Pd8ZnSb2 (Immm) by r2SCAN -> formation enthalpy -0.4 eV/atom
C14H12ClNO2S (P-1) by r²SCAN+rVV10 -> formation enthalpy -0.2 eV/atom
Li2SrPuO6 (R-3) by r2SCAN -> formation enthalpy -2.3 eV/atom
YZrZn10 (Pmmm) by r2SCAN -> formation enthalpy -0.3 eV/atom
Sr2RuPt3Ge4 (P-4m2) by r2SCAN -> formation enthalpy -0.8 eV/atom
NaBi2SbO6 (R3) by r2SCAN -> formation enthalpy -1.5 eV/atom
C2H4N6O (Pnn2) by r²SCAN+rVV10 -> formation enthalpy -0.1 eV/atom
Ba2ZnThTe5 (Cmc21) by r²SCAN+rVV10 -> formation enthalpy -1.5 eV/atom
Ba2Pt (P42/mnm) by r2SCAN -> formation enthalpy -0.7 eV/atom
NbVCo2 (P4/mmm) by r2SCAN -> formation enthalpy -0.1 eV/atom
Cs2Li3GaSe4 (Ibam) by r²SCAN+rVV10 -> formation enthalpy -1.4 eV/atom
TaMo3 (Immm) by r2SCAN -> formation enthalpy -0.1 eV/atom
Sr3As2 (I-42d) by r²SCAN+rVV10 -> formation enthalpy -1.3 eV/atom; vs measured: Sr3As2 (phase not stated): formation enthalpy -147.3 kcal/mol (298 K)
Sc3CoAg2 (Cmmm) by r2SCAN -> formation enthalpy -0.3 eV/atom
La2MgAg4Ga3 (P-4m2) by r2SCAN -> formation enthalpy -0.4 eV/atom
Cm2BrCl5 (Pm) by r²SCAN+rVV10 -> formation enthalpy -2.5 eV/atom
Tl2Pb2InBr7 (Imm2) by r²SCAN+rVV10 -> formation enthalpy -0.9 eV/atom
Ba2CaMnO6 (C2/c) by r²SCAN+U -> formation enthalpy -2.5 eV/atom
Ho2Ni3B6 (Cmmm) by r2SCAN -> formation enthalpy -0.6 eV/atom
K2CeAcSe4 (P2/m) by r²SCAN+rVV10 -> formation enthalpy -2.1 eV/atom
Ti5VC3 (C2/m) by r2SCAN -> formation enthalpy -0.7 eV/atom
Ti2Pd2GaAl (P-6m2) by r2SCAN -> formation enthalpy -0.7 eV/atom
Sc2Co3Pd (P63/mmc) by r2SCAN -> formation enthalpy -0.4 eV/atom
Zr3Mn2Fe (P4/mmm) by r2SCAN -> formation enthalpy 0.0 eV/atom
CaScF5 (C2/c) by r2SCAN -> formation enthalpy -4.2 eV/atom
Rb3KW2S8 (P-3m1) by r²SCAN+rVV10 -> formation enthalpy -1.1 eV/atom
YPt2Si2 (P4/nmm) by r2SCAN -> formation enthalpy -1.2 eV/atom
Tl3SbBr6 (P21/c) by r²SCAN+rVV10 -> formation enthalpy -0.8 eV/atom
CH3NH3SnBr3 (Pm) by r²SCAN+rVV10 -> formation enthalpy -0.5 eV/atom
Sc6IrBi2 (P-62m) by r2SCAN -> formation enthalpy -0.7 eV/atom
Au2AlSn (P21/m) by r2SCAN -> formation enthalpy -0.2 eV/atom
Bi-II by r²SCAN+rVV10 -> formation enthalpy 0.1 eV/atom